Computed values

[r2SCAN meta-GGA] ScCu/SiGe (100) Schottky junction: interface energy = -0.75 J/m²
[r2SCAN meta-GGA] Mo3S4 on AlGaAs2(001): interface energy = 0.63 J/m²